Computed values

With r2SCAN+rVV10, we obtain for m-ZrO2 (P21/c) with Ce on 6.25% of cation sites, arranged so the dopants fill neighbouring cation planes in turn, the planes normal to the polar phase's b axis (stress-free, Zr30Ce2O64 cell) a ρ of 5.915 g/cc and an effective phonon frequency of the polar modes of 340 cm^-1. Calculations on monoclinic (P21/c) ZrO2 with Ba on 6.25% of the cation sites and compensating vacancies on 3.12% of the O sites (clamped to the polar phase's (111) plane at -2% biaxial strain, in its own lowest orientation, one quasi-random Zr30Ba2O62 cell) with r2SCAN+rVV10 yield a ρ of 5.914 g/cc and an effective phonon frequency of the polar modes of 325 cm^-1. With r2SCAN+rVV10, we obtain for Ca/Sn co-substituted wurtzite GaN with cation-site fractions of 16.7% Ca and 16.7% Sn (stress-free, one quasi-random Ga32Ca8Sn8N48 cell) a ρ of 5.623 g/cc, an effective polar-mode frequency perpendicular to the c-axis of 489 cm^-1 and an effective polar-mode frequency along the c-axis of 448 cm^-1. Calculations on wurtzite Al0.67Sc0.33N doped with 16.7% La on the cation sites (stress-free, one quasi-random Al24Sc16La8N48 cell) with r2SCAN+rVV10 yield a ρ of 4.179 g/cc, an effective polar-mode frequency perpendicular to the c-axis of 466 cm^-1 and an effective polar-mode frequency along the c-axis of 408 cm^-1. Calculations on wurtzite Al0.75Sc0.25N doped with 8.33% Lu on the cation sites (stress-free, one quasi-random Al32Sc12Lu4N48 cell) with r2SCAN+rVV10 yield a ρ of 4.119 g/cc, an effective polar-mode frequency perpendicular to the c-axis of 605 cm^-1 and an effective polar-mode frequency along the c-axis of 485 cm^-1. Calculations on tetragonal (P42/nmc) Hf0.5Zr0.5O2 with uncompensated O vacancies on 6.25% of the O sites (stress-free, one quasi-random Hf16Zr16O60 cell) with r2SCAN+rVV10 yield a ρ of 8.298 g/cc and an effective phonon frequency of the polar modes of 178 cm^-1. With r2SCAN+rVV10, we obtain for Sr-doped tetragonal (P42/nmc) HfO2 with Sr on 6.25% of cation sites and compensating vacancies on 3.12% of O sites (clamped to the polar phase's (111) plane at +2% biaxial strain, in its own lowest orientation, one quasi-random Hf30Sr2O62 cell) (remark: the tetragonal cell is distorted, and is tetragonal only on average) a ρ of 9.941 g/cc and an effective phonon frequency of the polar modes of 249 cm^-1. Calculations on Mn-doped tetragonal (P42/nmc) ZrO2 with Mn on 6.25% of cation sites and compensating vacancies on 3.12% of O sites (stress-free, one quasi-random Zr30Mn2O62 cell) with r2SCAN+rVV10 yield a ρ of 5.959 g/cc and an effective phonon frequency of the polar modes of 226 cm^-1. Calculations on tetragonal (P42/nmc) Hf0.5Zr0.5O2 with Lu on 12.5% of the cation sites and Nb on 12.5% of the cation sites (stress-free, one quasi-random Hf12Zr12Lu4Nb4O64 cell) with r2SCAN+rVV10 yield a ρ of 8.258 g/cc and an effective phonon frequency of the polar modes of 229 cm^-1. Calculations on wurtzite GaN with Zn on 25% of the cation sites and W on 8.33% of the cation sites (stress-free, one quasi-random Ga32Zn12W4N48 cell) with r2SCAN+rVV10 yield a ρ of 6.523 g/cc. Calculations on Sc-doped tetragonal (P42/nmc) HfO2 with Sc on 6.25% of cation sites and compensating vacancies on 1.56% of O sites (clamped to the polar phase's (111) plane at +2% biaxial strain, in its own lowest orientation, one quasi-random Hf30Sc2O63 cell) with r2SCAN+rVV10 (remark: the tetragonal cell is distorted, and is tetragonal only on average) yield a ρ of 10.015 g/cc and an effective phonon frequency of the polar modes of 246 cm^-1. With r2SCAN+rVV10, we obtain for La-doped tetragonal (P42/nmc) HfO2 with La on 12.5% of cation sites and compensating vacancies on 3.12% of O sites (clamped to the polar phase's (001) plane at -2% biaxial strain, in its own lowest orientation, one quasi-random Hf28La4O62 cell) (remark: the tetragonal cell is distorted, and is tetragonal only on average) a ρ of 10.037 g/cc and an effective phonon frequency of the polar modes of 247 cm^-1. Calculations on solid Ga(PMe3)H3 (molecular crystal, space group P21/m, 2 formula units per primitive cell) with rev-vdW-DF2 yield a mass density of 1.431 g/cc, a lattice parameter along the unique axis of 9.152 Å and a lowest optical phonon frequency at Γ of 42 cm^-1. With r2SCAN+rVV10, we obtain for tetragonal (P42/nmc) Hf0.5Zr0.5O2 with Al on 6.25% of the cation sites and Ta on 6.25% of the cation sites (stress-free, one quasi-random Hf14Zr14Al2Ta2O64 cell) (remark: the tetragonal cell is distorted, and is tetragonal only on average) a ρ of 8.115 g/cc and an effective phonon frequency of the polar modes of 246 cm^-1. With r2SCAN+rVV10, we obtain for O-deficient Al-doped monoclinic HfO2 (P21/c), 6.25% of cations replaced by Al, 1.56% of O sites vacant to balance the dopant and 1.56% more vacant and uncompensated (stress-free, one quasi-random Hf30Al2O62 cell) a ρ of 9.786 g/cc and an effective phonon frequency of the polar modes of 348 cm^-1. Calculations on lanthanum and tungsten co-doped tetragonal-phase ZrO2 (P42/nmc), at 6.25% and 3.12% of cation sites, respectively (stress-free, one quasi-random Zr29La2WO64 cell) with r2SCAN+rVV10 yield a ρ of 6.244 g/cc and an effective phonon frequency of the polar modes of 223 cm^-1.